Calculated properties

Within r²SCAN, a (001)-oriented Zr2ZnC surface (Cmcm) (4.5 Å slab) is found to have a mean distance to the nearest neighbour of 2.413 Å, a distance between the film's outermost nuclei of 2.609 Å and a shortest distance between two atoms of 2.266 Å.
Within r²SCAN, a (11-20)-oriented Na2AgAuTe2 surface (P-6m2) (4.7 Å slab) is found to have a mean distance to the nearest neighbour of 2.715 Å, a distance between the film's outermost nuclei of 3.220 Å and a shortest distance between two atoms of 2.593 Å.
Within PBEsol, the (10-10) surface of Fe5Si (P-3m1) (13.6 Å film) is found to have a mean distance to the nearest neighbour of 2.357 Å, a distance between the film's outermost nuclei of 12.33 Å and a shortest distance between two atoms of 2.281 Å.
a (110)-oriented Al2NP surface (Pmc2_1) (9.0 Å slab) was studied in HSE06, where its mean distance to the nearest neighbour equals 1.956 Å, its distance between the film's outermost nuclei equals 7.828 Å and its shortest distance between two atoms equals 1.763 Å.
a (010)-oriented La6GeTe5 surface (C2/m) (6.7 Å slab) was studied in r²SCAN, where its mean distance to the nearest neighbour equals 3.095 Å, its distance between the film's outermost nuclei equals 4.749 Å and its shortest distance between two atoms equals 2.943 Å.
Within r²SCAN, a (100)-oriented ZrIrPtZn surface (I-4m2) (10.2 Å slab) is found to have a mean distance to the nearest neighbour of 2.711 Å, a distance between the film's outermost nuclei of 8.762 Å and a shortest distance between two atoms of 2.641 Å.
a (010)-oriented Zr2VCN2 surface (Imm2) (6.7 Å slab) was studied in PBEsol, where its mean distance to the nearest neighbour equals 2.137 Å, its distance between the film's outermost nuclei equals 4.576 Å and its shortest distance between two atoms equals 1.937 Å.
a (11-20)-oriented InAlNSb surface (P3m1) (3.9 Å slab) was studied in r²SCAN, where its mean distance to the nearest neighbour equals 2.063 Å, its distance between the film's outermost nuclei equals 3.283 Å and its shortest distance between two atoms equals 1.776 Å.
Within PBEsol, a (001) film of Ta2Pt4Ni3 (about 8 Å thick (on the ordered crystal's own axes), with Ru for the outermost Ni) is found to have a mean distance to the nearest neighbour of 2.589 Å, a height between the outermost atoms of 6.619 Å and a distance from a replaced site to the nearest atom of the rest of the film of 2.542 Å.
The (001) surface of ScNbGe (P4/nmm) (22.1 Å film) was studied in r²SCAN, where its mean distance to the nearest neighbour equals 2.795 Å, its distance between the film's outermost nuclei equals 19.78 Å and its shortest distance between two atoms equals 2.774 Å.
a (110)-oriented Sr2Sn2Bi surface (Cmmm) (13.1 Å slab) was studied in r²SCAN, where its mean distance to the nearest neighbour equals 3.148 Å, its distance between the film's outermost nuclei equals 11.33 Å and its shortest distance between two atoms equals 2.807 Å.
Within HSE06, the (010) surface of RaMg2S3 (Immm) (13.0 Å film) is found to have a mean distance to the nearest neighbour of 2.605 Å, a distance between the film's outermost nuclei of 10.73 Å and a shortest distance between two atoms of 2.412 Å.
Within HSE06, a (100)-oriented Sr2ScO3F surface (P4/nmm) (6.0 Å slab) is found to have a mean distance to the nearest neighbour of 2.156 Å, a distance between the film's outermost nuclei of 4.209 Å and a shortest distance between two atoms of 1.955 Å.
Within r²SCAN, a (001)-oriented Mn2Zn5 surface (C2/c) (10.2 Å slab) (remark: not the ground state) is found to have a mean distance to the nearest neighbour of 2.613 Å, a distance between the film's outermost nuclei of 9.574 Å and a shortest distance between two atoms of 2.509 Å.
a (111)-oriented vacancy-ordered double perovskite Cs2TeBr6 surface (6.3 Å slab) was studied in HSE06, where its mean distance to the nearest neighbour equals 2.941 Å, its distance between the film's outermost nuclei equals 3.117 Å and its shortest distance between two atoms equals 2.708 Å.
An ultrathin sheet of WSnS4 (Cm) (1-layer) was studied in r2SCAN+rVV10, where its mean distance to the nearest neighbour equals 2.445 Å, its height between the outermost atoms equals 3.111 Å, its lattice constant a equals 3.353 Å and its lattice constant b equals 6.247 Å.
Within PBEsol, a (100)-oriented Au2Ag12In5 surface (C2/m) (13.1 Å slab) is found to have a mean distance to the nearest neighbour of 2.801 Å, a distance between the film's outermost nuclei of 12.81 Å and a shortest distance between two atoms of 2.691 Å.
The (11-20) surface of Mn2Fe4Ni (R-3m) (3.6 Å film) was studied in PBEsol (remark: doubtful), where its mean distance to the nearest neighbour equals 2.359 Å, its distance between the film's outermost nuclei equals 2.753 Å and its shortest distance between two atoms equals 2.249 Å.
a (100)-oriented TiSiC2 surface (P-4m2) (11.1 Å slab) was studied in r²SCAN, where its mean distance to the nearest neighbour equals 1.907 Å, its distance between the film's outermost nuclei equals 9.720 Å and its shortest distance between two atoms equals 1.807 Å.
a (11-20)-oriented MgHfAs2 surface (R3m) (5.7 Å slab) was studied in r²SCAN, where its mean distance to the nearest neighbour equals 2.599 Å, its distance between the film's outermost nuclei equals 4.387 Å and its shortest distance between two atoms equals 2.563 Å.
a (110)-oriented ordered Ba0.25Sr0.75S surface (P4/mmm) (9.1 Å slab) was studied in HSE06, where its mean distance to the nearest neighbour equals 2.995 Å, its distance between the film's outermost nuclei equals 6.349 Å and its shortest distance between two atoms equals 2.934 Å.
Within HSE06, a (100)-oriented Ca2SnTe3 surface (Immm) (8.9 Å slab) is found to have a mean distance to the nearest neighbour of 3.010 Å, a distance between the film's outermost nuclei of 7.116 Å and a shortest distance between two atoms of 2.967 Å.
Within r²SCAN, the (100) surface of LuCoO3 perovskite (Pnma) (8.1 Å film) is found to have a mean distance to the nearest neighbour of 1.933 Å, a distance between the film's outermost nuclei of 7.258 Å and a shortest distance between two atoms of 1.828 Å.
Within r²SCAN, a (100)-oriented La2Sb surface (P4/nmm) (9.2 Å slab) is found to have a mean distance to the nearest neighbour of 3.265 Å, a distance between the film's outermost nuclei of 7.382 Å and a shortest distance between two atoms of 3.208 Å.
Within r²SCAN, a (010)-oriented TaPd2 surface (Immm) (7.7 Å slab) is found to have a mean distance to the nearest neighbour of 2.715 Å, a distance between the film's outermost nuclei of 5.763 Å and a shortest distance between two atoms of 2.681 Å.
Within PBEsol, a (110)-oriented slab of Cs2Ga2As2O (slab thickness of about 8 Å, indexed in the ordered cell, Cs atoms nearest the surface replaced with Rb) is found to have a mean distance to the nearest neighbour of 2.350 Å, a height between the outermost atoms of 6.972 Å and a distance from a replaced site to the nearest atom of the rest of the film of 2.834 Å.
Within HSE06+D3, an ultrathin sheet of ordered PtS0.5Se1.5 (Pm) (2L) is found to have a mean distance to the nearest neighbour of 2.445 Å, a height between the outermost atoms of 8.125 Å and a mean spacing of the layers of 5.368 Å.
a (100)-oriented ordered In0.6Ga0.4As surface (C2) (9.4 Å slab) was studied in r²SCAN, where its mean distance to the nearest neighbour equals 2.545 Å, its distance between the film's outermost nuclei equals 8.436 Å and its shortest distance between two atoms equals 2.483 Å.
a (11-20)-oriented ordered Mg0.25Hg0.25Zn0.5Te surface (P3m1) (11.0 Å slab) was studied in HSE06, where its mean distance to the nearest neighbour equals 2.668 Å, its distance between the film's outermost nuclei equals 9.598 Å and its shortest distance between two atoms equals 2.580 Å.
Within PBEsol, a (10-10)-oriented MgHfN2 surface (R-3m) (4.6 Å slab) is found to have a mean distance to the nearest neighbour of 2.041 Å, a distance between the film's outermost nuclei of 4.736 Å and a shortest distance between two atoms of 1.976 Å.
Within r²SCAN, a (100)-oriented Pd2Au3Sn2 surface (C2/m) (4.6 Å slab) is found to have a mean distance to the nearest neighbour of 2.715 Å, a distance between the film's outermost nuclei of 3.261 Å and a shortest distance between two atoms of 2.700 Å.
Within r²SCAN, a (001)-oriented Rh8Sn surface (I4/mmm) (5.8 Å slab) is found to have a mean distance to the nearest neighbour of 2.652 Å, a distance between the film's outermost nuclei of 4.305 Å and a shortest distance between two atoms of 2.619 Å.